Calculated properties

Calculations on an oxygen vacancy close to the interface between nitrided SiO2 and Si(110) (3.4 Å from interface 1 in a-SiO2, coordinated by 2 Si) with TASK (remark: one site in one model; one charge is only metastable; the same calculation in HSE06 missed its lab check) yield a transition level above valence band of Si (+2/+1) of -0.23 eV, a transition level above valence band of Si (+2/0) of -1.00 eV and a transition level above valence band of Si (+1/0) of -1.76 eV. Calculations on interstitial H near the interface of HfO2/SiO2 on Si(001) (model 2) (0.6 Å into the Si from interface 4, the lower (001) face of Si against SiO2, bonded to 1 O at charge +1, bonded to 1 Hf + 1 Si at charge -1) with HISS (remark: one site in one model; its depth differs with its charge; the same calculation in HSE06 missed its lab check) yield a transition level above valence band of Si (+1/-1) of 1.25 eV.